1. hexagonal Ru (No. 194), Mo randomly substituted for Ru, concentration of 3.1 per 100 host sites, no thermal vibrations, isotropic average: LDA + Kubo-Greenwood on PBEsol geometries residual resistivity 3.5 μΩ cm, residual resistivity per defect concentration 1.1 μΩ cm per % of sites
2. aqueous-phase F⁻ plus NH4⁺ step cleaving the Ge-Ge bond of Ge(GeH3)3-GeH3 (cluster representation of germanium), with 3 extra waters treated explicitly, 1 mol L⁻¹ preassembled etchant, direct pathway involving no adduct: B3LYP-D4/C-PCM (remark: this method missed its lab check; ωB97M-V's barriers for Ge and SiGe are far above those from measured etch rates) Gibbs energy rise at 25 °C (between the two points that set ωB97M-V's barrier) 176.2 kJ/mol
3. gaseous IrHF2, name: difluorohydridoiridium: binary-encounter-Bethe (BEB) theory on G0W0 levels//ωB97X-D3(BJ) (remark: not checked against measurements) electron-impact ionization rate coefficient (Maxwellian electrons, kT = 2 eV) 1.5e-16 m³/s, electron-impact ionization rate coefficient (Maxwellian electrons, kT = 3 eV) 1.3e-15 m³/s, electron-impact ionization rate coefficient (Maxwellian electrons, kT = 5 eV) 9.5e-15 m³/s, electron-impact ionization rate coefficient (Maxwellian electrons, kT = 10 eV) 5.3e-14 m³/s
4. cubic Ni1 Si2 (No. 225), Cd_Si center: r2SCAN (remark: not checked against measurements) solution energy (against bulk Cd and bulk Si) 0.60 eV